Calculated properties

Crystal  System  Functional  Remark  Energy of reaction for passivation, with the atomic chemical potential fixed by F2 molecules and E_F at the centre of the Si0.75Ge0.25 band gap (negative if energy is released) [eV]  Passivation reaction energy (negative if exothermic) from 2 HF, releasing H2 (Fermi level at mid-gap of Si0.75Ge0.25) [eV]
normal Si-Si bond with 2 extra F atoms near the interface of SiO2 on the (001) face of Si0.75Ge0.25 strained to Si  z = 1.6 Å into Si0.75Ge0.25, with z = 0 at interface 1  HSE06  one site in one model; its depth differs with its charge; not checked against measurements  -7.65  -1.84